Simulation summary

compound & theory & remark & standard deviation across sites adjoining voids of the lowest barrier height ΔE‡ for one-step conversion of H$_2$ to M–H plus hydroxyl (net charge 0) [eV] & site-to-site standard deviation of the lowest activation energy for a single H$_2$ hop (sites beside voids, charge 0) [eV] \\
\hline
(H$_2$)_i in amorphous In–Ga–Zn–O (In:Ga:Zn = 1:1:4) & HSE06 & a learned potential made the glass; not checked against measurements & 0.18 & 0.25 \\